Simulation summary

According to scalar-relativistic r2SCAN, a free pair of neutral neon and manganese atoms (for the lowest state found, signed by the polarity of the manganese end) has a dipole moment at a separation of 0.9 Å of -2.82 D, a dipole moment at a separation of 1 Å of -2.61 D, a dipole moment at a separation of 1.1 Å of -2.21 D, a dipole moment at a separation of 1.2 Å of -1.84 D, a dipole moment at a separation of 1.3 Å of -1.60 D and a dipole moment at a separation of 1.4 Å of -3.48 D.

According to r2SCAN+rVV10, the reaction Ge2H6(g) → GeH3* + GeH3* (dissociative adsorption; GeH3 goes to the Ga atom and GeH3 to the Si atom) at the two atoms of one dimer (bare Si and bare Ga) on H-terminated Si(001)-(2×1) except at the reaction site (lateral cell area of 2.36 nm²) has an interatomic distance of the newly created Ge-Ga bond in the reaction product of 2.43 Å and an interatomic distance of the newly created Ge-Si bond in the reaction product of 2.37 Å.

According to HSE06 on r2SCAN+rVV10 geometries, Mg in place of Al at the 180° domain wall on (21-30) in wurtzite AlN (an IDB* with a kink every 2½ cells, whose step moves those kinks, charge -1, one defect per 82 Å² of wall) (remark: not checked against measurements) has a pristine-wall migration barrier for the same area of wall of 1.011 eV.

According to RPBE on rescaled PBEsol geometries, the nickel disilicide(021) surface (CaF₂ structure, non-reconstructed, cut off-axis from (111), complete Si–Ni–Si sandwich atop each terrace, step-edge termination of minimum PBEsol energy midway between the Si-rich and Ni-rich limits, fewest neighbors on Si (6), 1 more Si per edge repeat than bulk and terraces account for) (remark: not checked against measurements) has a surface energy per unit area (chemical potentials midway between the pure elements' limits) of 1.18 J/m².

According to r2SCAN+rVV10, monoclinic (P21/c) Hf0.5Zr0.5O2 with Ge on 6.25% of the cation sites (clamped to the polar phase's (001) plane at +3% biaxial strain, in its own lowest orientation, one quasi-random Hf15Zr15Ge2O64 cell) (remark: not checked against measurements) has a minimum pseudocubic lattice parameter of 5.063 Å, an intermediate edge length of the pseudocubic cell of 5.168 Å and a pseudocubic long-axis length of 5.436 Å.

According to ωB97X-D3(BJ), the transition state of the gas-phase reaction H2O + cyclo[CH2SiH2CH2SiH2] → CH3SiH2CH2SiH2OH (singlet path; second reactant: a molecular model of a carbosilane ring of two Si; surface modeled: a low-k organosilicate) has a r(H–O) for the bond being broken of 1.07 Å, a H-O Mayer bond order (breaking bond) of 0.67, a r(Si–C) for the bond being broken of 2.24 Å, a Si-C Mayer bond order (breaking bond) of 0.64, a forming H–C bond length of 1.64 Å and a Mayer bond index for the forming H-C bond of 0.26.

At the rev-vdW-DF2 level, the reaction Co(CO)2* → Co(CO)* + CO* on Co/Si-terminated CoSi(100) precovered with 8.5 SiCl per nm² (lateral cell area: 1.17 nm²) (remark: this method puts whole depositions too far uphill; the layer rearranges into a higher form than its reference, and a lower one may exist; the search may have missed a lower arrangement of the layer) shows a reaction energy with each species adsorbed separately of -1.08 eV.

At the CCSD(T)//ωB97X-D3(BJ) level, the gas-phase ion-pair formation e⁻ + SbClBr2 → SbClBr⁺ + Br⁻ + e⁻ (remark: not checked against measurements) shows a thermodynamic energy threshold E_thr at 0 K of 7.65 eV.

At the r2SCAN+rVV10 level, Cu_6 cluster on β-Si3N4(10-10) with 4.5 NH2 and 4.5 NH groups per nm² (lowest-energy structure found, unreacted with the surface) (remark: this method missed its lab check; may include a change of the surface itself) shows a cluster binding energy per atom vs. separated adatoms on the surface (positive = bound) of 1.41 eV and a detachment energy of one atom to an isolated adatom of 1.99 eV.

According to r2SCAN ΔSCF, a Hf atom (bonded to 6 O at 1.98 to 2.38 Å; 3.5 Å from the defect's centre; 3.0 Å into the monoclinic HfO2(010) from the electrode's outer plane) at Cl on O's site (2.1 Å into the monoclinic HfO2(010) from the electrode's outer plane) in a stack of W(110)/m-HfO2(010)/W(110) MIM structure with 5.6 added oxygen atoms per nm² (remark: atoms' shifts narrowly missed their lab check; one small model of the interface; includes a wider rearrangement of the stack; atoms move off their sites; without the defect, a final state screened by an electron from the metal, up to 1 eV under the poorly screened one; a final state screened by an electron from the metal, up to 1 eV under the poorly screened one; the frozen core made Hf's shifts 21% too large in test molecules) has a XPS binding-energy shift of Hf 4f from the same atom's defect-free value of -0.14 eV.

According to DD-RSH-CAM, the point defect W_Ga in rhombohedral IGZO in No. 160 has a FWHM at 300 K of the luminescence from hole capture by a centre of charge +2 of 0.75 eV.

At the RPBE//rev-vdW-DF2 level, Al(C2H5)Cl* → Al(C2H5)* + Cl* on Al/Ni-terminated NiAl(110) (remark: this method puts whole depositions too far uphill) shows a reaction energy with each species adsorbed separately of 0.46 eV.

According to r2SCAN+rVV10, (dimethylamino)trimethylsilane adsorbed on clean Ru(10-10) (slab cell with a surface area of 0.92 nm²) (remark: r2SCAN+rVV10's magnetism here may be an artefact) has a nearest-neighbour distance from the molecule's N to surface Ru of 2.30 Å, a largest relative Si–N bond length change (elongation) in the adsorbed molecule of 5 % and a net Bader charge of the adsorbed molecule of 0.03 e.

At the r2SCAN+rVV10 level, the reaction Si-OH + HF → Si-F + H2O of one molecule with one Si-OH bond in OH-containing amorphous SiO2 (OH/Si molar ratio 1/6, cell composition Si36O75H6) (at one 1.62 Å bond picked for a low transition state, with the attacked Si bonded to 4 O, and the leaving O to 1 H and 1 Si at an angle of 122° to the bond, at the transition state) (remark: the glass is a bond-switching model; the highest of 2 saddles) shows a Bader charge on the attacked Si atom of 3.26 e, a Bader charge on the leaving O atom of -1.46 e, an AIM charge on the fluorine atom from the reactant molecule of -0.83 e and a net Bader charge on the transferring H of 0.72 e.

According to PBEsol on r2SCAN+rVV10 geometries, an unsupported w-ZnO(0001) film (P6_3mc, 4 cation layers) ((2×2) surface cell, OH⁻ on the positive face and H⁺ on the negative face, 2 of each added per 36 Å²) (remark: not checked against measurements) has a surface energy per unit area (mean of both faces, relative to the crystal and free H2O at 0 K) of 0.46 J/m² and a formation energy from bulk wurtzite (P63mc) and free H2O molecules at 0 K of 130.5 meV per cation.

According to DFT-HSE06, Hf on Al's site next to a vacancy of Al in alpha-Al2O3 in R-3c (in the lowest form on its migration path) (remark: not checked against measurements) has a V_rel (q = -2, EF = VBM) of 14.2 Å^3 and an Ω_rel for q = -2 with EF at the conduction-band minimum of -2.2 Å^3.